Within rev-vdW-DF2//r2SCAN+rVV10, the etch step (*Si)3Si(CH3) + HF(g) → (*Si)2SiF(CH3) + *SiH (HF breaking the Si-Si back bond) on Si(111) surface with each topmost Si atom bonded to one H atom (periodic slab with a lateral area of 1.15 nm²) (remark: r2SCAN+rVV10 missed its lab check on barriers; a lower path may exist) is found to have an energy barrier from the adsorbed reactants to the transition state of 1.88 eV, a ΔE_TS vs. isolated reactants of 1.72 eV and a reverse activation barrier of 1.83 eV. Within rev-vdW-DF2//r2SCAN+rVV10, the reaction O-AlMe2* + tBuOH → O-AlMe(OtBu)* + CH4 (co-reactant's ligand exchange; following O-H* + AlMe3 → O-AlMe2* + CH4; the grafted Al is bonded to one O and one OH of the surface) on (101)-oriented alpha-cristobalite SiO₂ with a silanol number of 4.9 OH/nm2 (all single silanols) (periodic cell with a 1.63 nm² cross section) (remark: r2SCAN+rVV10 missed its lab check on barriers) is found to have an E_a (from the adsorbed state) of 0.77 eV, a ΔE_TS (vs. separated reactants) of -0.35 eV and an E(TS) − E(adsorbed products) of 1.08 eV. The ligand transfer F* + AlCl2(CH3) → Cl* + AlFCl(CH3), which hands Cl to a top Al atom (originally bonded to 3 O and 3 F) on fluorinated α-Al2O3(0001), with 15.3 F per nm² (1.37 nm² cell) was studied in r2SCAN+rVV10 (remark: this method missed its lab check on barriers; a surface atom is also pulled from its site), where its intrinsic activation energy (relative to the adsorbed reactant) equals 1.46 eV, its ΔE_TS (relative to the separated reactants) equals 1.06 eV and its reverse reaction barrier with the products still adsorbed equals 0.27 eV. Within rev-vdW-DF2//r2SCAN+rVV10, the etch step (*N)2(*NH)SiH + HF(g) → (*N)(*NH)SiHF + *NH (HF breaking the Si-N back bond (to *N)) on β-Si₃N₄(0001) surface with 6.0 Si-H and 6.0 NH groups per nm² (periodic slab with a lateral area of 1.50 nm²) (remark: r2SCAN+rVV10 missed its lab check on barriers) is found to have an energy barrier from the adsorbed reactants to the transition state of 0.90 eV, a ΔE_TS vs. isolated reactants of 0.43 eV and a reverse activation barrier of 0.34 eV. Within HSE06-D3(BJ)//r2SCAN+rVV10, the etch step CHF3(g) → CHF2 (on 1 S) + F (on 1 Zn) (CHF3 breaking its C-F bond) on bare ZnS(110) (zinc-blende phase) (lateral cell area of 1.22 nm²) (remark: not checked against measurements) is found to have an intrinsic activation energy (relative to the adsorbed reactant) of 1.88 eV, a ΔE_TS (relative to the separated reactants) of 1.59 eV, a reverse activation barrier, E_a,rev of 1.10 eV and an effective barrier, defined as the largest rise from any state to a later state of 1.88 eV. Within ωB97M-V//r2SCAN+rVV10 with a CCSD(T) cluster correction, the reaction Ga(CH3)3(g) + H* → Ga(CH3)2* + CH4(g) (exchange with a surface group; the two bonds swap partners) at a surface Ge atom on H-covered Ge(111) (1.25 nm² cell) (remark: not checked against measurements) is found to have an activation barrier from the adsorbed state of 1.17 eV, an energy of the transition state above the separated reactants of 0.74 eV, a reverse activation barrier measured from the adsorbed final state of 2.05 eV and an overall kinetic barrier for reaction and desorption (largest cumulative climb between any state and a later one) of 1.17 eV.